DFT results

Task: estimate the r2SCAN+rVV10 result for a film of Pt(111) on CaTiO3(001) (orthorhombic perovskite type) (remark: this method failed a lab check: a work of adhesion's change between two substrates).
Answer: work of interfacial separation per unit area 1.21 J m-2, interfacial work of adhesion (bounded above by 2γ of the metal) 1.21 J m-2 and Young–Dupré contact angle 115 °

Task: estimate the r2SCAN+rVV10 result for an I-42d CuBS2(101)/Ia-3 Gd2O3(110) junction.
Answer: interface separation energy 1.59 J m-2, minimum distance across the interface d_min 1.32 Å and interfacial dipole 2.34 eV

Q: What does r2SCAN+rVV10 with HSE06 band edges give for Imma NiFe2O4(100) [spinel (110)] deposited on Pm-3m BaSnO3(110)?
A: The VBO (film − the substrate) is 1.37 eV and the CBO (film − the substrate) is 1.30 eV.

Task: estimate the r2SCAN+rVV10 result for a Fm-3m Au(100)/Fm-3m PbTe(100) junction (remark: this method failed a lab check: work of separation).
Answer: interface separation energy 1.17 J m-2

Task: estimate the r2SCAN+rVV10 result for a Fm-3m Li2O(111)/R-3m SrCN2(11-20) junction.
Answer: interface separation energy 0.577 J m-2, minimum distance across the interface d_min 2.11 Å and interfacial dipole -0.225 eV

Q: What does r2SCAN+rVV10 with HSE06 band edges give for Pnma MoO3(100) deposited on Amm2 BaTiO3(010)?
A: The VBO (film − the substrate) is -2.16 eV and the CBO (film − the substrate) is -2.47 eV.

Q: What does r2SCAN+rVV10 give for F-43m AlAs(110) on Cmcm Sr2Ta2O7(010)?
A: The interface separation energy is 1.15 J m-2, the minimum distance across the interface d_min is 1.90 Å and the interfacial dipole is 2.02 eV.

Task: estimate the r2SCAN+rVV10 result for an I4/mmm Ba2ZnN2(001)/P63/mmc MoSe2(0001) junction, lattice match 2.
Answer: interface separation energy 0.650 J m-2, minimum distance across the interface d_min 3.43 Å and interfacial dipole -2.73 eV

Q: What does r2SCAN+rVV10 with HSE06 band edges give for R-3m PtCoO2(0001) on Fd-3m ZnGa2O4(111), fit 3 (remark: this method failed a lab check: a barrier's change between two metals on one substrate)?
A: The electron barrier height is 0.186 eV and the hole barrier height is 4.23 eV.

Task: estimate the r2SCAN+rVV10 with HSE06 band edges result for R-3 ZnTiO3(10-14) deposited on Pm-3m BaSnO3(110).
Answer: VBO (film − the substrate) -0.437 eV and CBO (film − the substrate) 1.74 eV

Q: What does r2SCAN+rVV10 give for an Im-3m Mo(100)/Cmcm BaZnOS(010) junction?
A: The minimum distance across the interface d_min is 2.54 Å and the interfacial dipole is 0.663 eV.

Task: estimate the r2SCAN+rVV10 with HSE06 band edges result for R32 Ni3S2(01-12) on I4/mmm Li2CN2(101) (remark: this method failed a lab check: a barrier's change between two metals on one substrate).
Answer: electron barrier height 3.20 eV and hole barrier height 1.71 eV